Simulation summary

* In2AlGaS3Se, 2D form: TPSS (remark: doubtful: it includes the strain energy of another functional's geometry) formation energy per atom -0.64 eV atom⁻¹
* SrCaCuGe2Si (space group Fmmm, No. 69), neutral Sr-site vacancy (VSr), supercell of 24 atoms: PBEsol D(E) averaged from about 0.4 eV below to about 0.4 eV above EF 0.335 states/eV per atom
* CdSnS2 (cadmium tin sulfide) (space group P4/mmm, No. 123), neutral Sn-site vacancy (VSn), 32-atom supercell, referenced to the pure elements: HSE06+D3(BJ) (remark: doubtful: it includes the strain energy of another functional's geometry) defect formation enthalpy ΔHf 0.84 eV
* intermetallic CrMn2Co (space group Fm-3m, No. 225): PBEsol (remark: doubtful) D(E) averaged from about 0.4 eV below to about 0.4 eV above EF 0.620 states/eV per atom, spin polarization near EF 31.71 %, largest atomic spin magnetic moment 2.333 μ_B
* rock-salt CdS (space group Fm-3m, No. 225), Cd-site Te (TeCd), on 1 of 16 sublattice sites: LDA calculated HOMO-LUMO gap 0.000 eV
* TiSe (titanium selenide) (space group P-6m2, No. 187): r2SCAN D(E) averaged from about 0.4 eV below to about 0.4 eV above EF 0.322 states/eV per atom
* intermetallic Ca2Mg3Au2Ga (space group Cm, No. 8), neutral Mg-site vacancy (VMg) (next to 3 Au, 5 Ca and 4 Mg), supercell of 48 atoms: HSE06 D(E) averaged from about 0.4 eV below to about 0.4 eV above EF 0.407 states/eV per atom
* Sc6Sn2N (scandium tin nitride) (space group Fm-3m, No. 225), (111)-oriented surface, 20.5 Å slab: HSE12 calculated bandgap 0.00 eV
* Zr4PtSi (space group P4/mcc): r²SCAN+rVV10+SOC D(E) averaged from about 0.4 eV below to about 0.4 eV above EF 0.893 states/eV per atom
* baddeleyite-type TiO2 (space group P21/c, No. 14), Ti-site Rh (RhTi), on 1 of 8 sublattice sites: PBEsol lattice parameter a 4.810 angstrom, cell length b 4.817 angstrom, c lattice constant 5.070 angstrom, average nearest-neighbor distance at the 7-coordinate dopant site 2.084 angstrom, change in average atomic volume 1.534 %
* ZrTiSi (zirconium titanium silicide) (space group P31m, No. 157), neutral Si-site vacancy (VSi) (next to 6 Ti and 3 Zr), supercell of 27 atoms: PBEsol D(E) averaged from about 0.4 eV below to about 0.4 eV above EF 0.947 states/eV per atom
* MnFeSi2 (manganese iron silicide) (space group Fm-3m, No. 225), Si-site In (InSi), on 1 of 16 sublattice sites: LDA (remark: doubtful) total spin moment ms of the cell 0.003 μ_B, largest atomic spin magnetic moment 0.001 μ_B
* Ga6PAs2Sb3 (space group P3m1, No. 156), neutral O at an interstitial site (O_i), 48-atom supercell, referenced to the pure elements: LDA (remark: doubtful: it includes the strain energy of another functional's geometry) defect formation enthalpy ΔHf -1.46 eV
* RbNa2Au3BiSb (space group R3m): SOGGA11 bulk elastic modulus 21 GPa
* intermetallic La2CuZn4Al3 (space group P-4m2, No. 115): PET-OMat-S (machine-learned potential) C44 36.09 GPa, ν (Hill average) 0.293
* corundum-type V2O3, O-site H (H_O), on 1 of 24 sublattice sites: PBEsol (remark: doubtful: the cell isn't fully relaxed) D(E) averaged from about 0.4 eV below to about 0.4 eV above EF 0.563 states/eV per atom, spin polarization near EF 10.27 %, total spin moment ms of the cell 14.12 μ_B, largest atomic spin magnetic moment 0.981 μ_B